| formula | space group | case | theory | remark | E_f [eV] |
|---|---|---|---|---|---|
| Cd5HgS4Se2 | No. 156 | neutral S vacancy (site 4 of 4), pure-element reservoirs, 36-atom supercell | DFT (LDA) | doubtful: it includes the strain energy of another functional's geometry | 3.22 |
| Cu6SnO8 | Fm-3m | neutral Sn-on-Cu antisite, 30-atom cell, from the pure elements | DFT-HSE06 | doubtful: it includes the strain energy of another functional's geometry | -0.64 |
| CdHg3Zn3Te7 | No. 160 | neutral Te vacancy (site 2 of 7), pure-element reservoirs, 42-atom supercell | DFT-HSE06 | doubtful: it includes the strain energy of another functional's geometry | 2.08 |
| Pb6SSe2Te3 | P1 | neutral F interstitial, 24-atom cell, from the pure elements | DFT-PBEsol | - | -2.06 |
| Sr3NiIrO6 | R-3c | neutral Ir interstitial, 44-atom cell, from the pure elements | DFT (LDA) | doubtful: it includes the strain energy of another functional's geometry | 2.52 |
| Y10Ga3Sb3 | P-62m | neutral Ga interstitial, 32-atom cell, from the pure elements | vdW-DF2 | doubtful: it includes the strain energy of another functional's geometry | 0.20 |
| Pb2SnS2Te | No. 156 | neutral S interstitial, pure-element reservoirs, 36-atom supercell | DFT-PBEsol | - | 0.80 |
| ScPdSi | No. 157 | neutral Sc interstitial, pure-element reservoirs, 27-atom supercell | optB88-vdW | doubtful: it includes the strain energy of another functional's geometry | 3.30 |
| In4Ga2PAs5 | No. 6 | neutral As on the Ga site (site 1 of 2), pure-element reservoirs, 24-atom supercell | DFT (LDA) | doubtful: it includes the strain energy of another functional's geometry | 1.69 |
| BaCa2Zn2Ga2 | No. 166 | neutral O interstitial, pure-element reservoirs, 28-atom supercell | DFT-PBEsol | - | -4.83 |
| Ti6PdSb2 | No. 157 | neutral Sb vacancy, pure-element reservoirs, 27-atom supercell | DFT (LDA) | doubtful: it includes the strain energy of another functional's geometry | 4.57 |
| LaPtAs | No. 194 | neutral La vacancy (site 1 of 2), pure-element reservoirs, 36-atom supercell | DFT-r2SCAN | - | 4.91 |
| YRhAu2 | No. 123 | neutral Au vacancy, pure-element reservoirs, 32-atom supercell | r2SCAN+SOC | doubtful | 1.33 |
| lanthanum diselenide | No. 12 | neutral La vacancy, selenium-rich, 24 atoms/cell | DFT-r2SCAN | - | 2.84 |
| GaAl5P3As3 | No. 6 | neutral As vacancy (site 1 of 3), pure-element reservoirs, 24-atom supercell | DFT (LDA) | doubtful: it includes the strain energy of another functional's geometry | 3.93 |
| Ca6ZrSe8 | No. 225 | neutral Se vacancy (5-fold site), pure-element reservoirs, 30-atom supercell | r2SCAN+D3(BJ) | doubtful: it includes the strain energy of another functional's geometry | 4.97 |
| CdSnCl6 | No. 148 | neutral Cd interstitial, pure-element reservoirs, 32-atom supercell | PET-MAD-S 1.6 (machine-learned potential) | - | -0.70 |
| Sr3YPt8 | Cm | neutral Pt vacancy (site 4 of 4), 36-atom cell, from the pure elements | DFT-r2SCAN | - | 2.14 |
| Nb2CrMn | No. 123 | neutral Cr vacancy, pure-element reservoirs, 32-atom supercell | DFT (LDA) | doubtful: it includes the strain energy of another functional's geometry | 1.85 |
| Ga7AlAs7Sb | No. 160 | neutral Ga vacancy (site 7 of 7), pure-element reservoirs, 48-atom supercell | DFT-r2SCAN | - | 3.54 |
| Zr4AsN2S | P-6m2 | neutral N interstitial, 32-atom cell, from the pure elements | DFT-HSE06 | doubtful: it includes the strain energy of another functional's geometry | 2.77 |
| TaV3Te8 | No. 187 | neutral vanadium interstitial, pure-element reservoirs, 36-atom supercell | DFT (LDA) | doubtful: it includes the strain energy of another functional's geometry | 0.33 |
| Zr2InGa2 | P4/mbm | neutral Zr vacancy, 30-atom cell, from the pure elements | DFT-r2SCAN | - | 2.43 |
| PtCu3 | No. 12 | neutral Cu vacancy (site 2 of 3), copper-rich, 32 atoms/cell | r2SCAN+D3(BJ)-ATM | doubtful: it includes the strain energy of another functional's geometry | 1.38 |
| FePt2Ni5 | No. 65 | neutral Pt on the Fe site, pure-element reservoirs, 32-atom supercell | DFT-PBEsol | - | 0.37 |
| Sc4Sb2PS | No. 10 | neutral Sc on the Sb site (site 1 of 2), pure-element reservoirs, 32-atom supercell | DFT-PBEsol | - | 3.37 |
| WRu3Ge4 | No. 146 | neutral Ru on the W site, pure-element reservoirs, 32-atom supercell | TM | doubtful: it includes the strain energy of another functional's geometry | -0.86 |
| Ba3MnGe2O8 | No. 164 | neutral Mn on the Ge site, pure-element reservoirs, 28-atom supercell | DFT-r2SCAN | - | 0.51 |
| zinc blende ZnPo | - | neutral Po vacancy, polonium-rich, 32 atoms/cell | DFT-HSE06 | doubtful: it includes the strain energy of another functional's geometry | 3.39 |
| Sr2InTaO6 | C2/m | neutral Li interstitial, 30-atom cell, from the pure elements | TPSS | doubtful: it includes the strain energy of another functional's geometry | 2.37 |
| Ca2RhAl3 | No. 166 | neutral Rh on the Al site, pure-element reservoirs, 24-atom supercell | DFT-HSE06 | doubtful: it includes the strain energy of another functional's geometry | -0.80 |
| Sr2MgPd4Sb3 | P-4m2 | neutral Pd vacancy (site 1 of 3), 30-atom cell, from the pure elements | PET-MAD-S 1.6 (machine-learned potential) | - | 1.09 |